| crystal | space group | case | theory | volume per atom [A^3/atom] |
|---|---|---|---|---|
| YBi3O4Se2 | Amm2 | +0.5% biaxial strain in the (001) plane | PET-MAD-S 1.6 (machine-learned potential) | 18.5 |
| RuFeMn2 | Pmm2, #25 | at 4 gigapascals | PET-OMat-S (machine-learned potential) | 11.1 |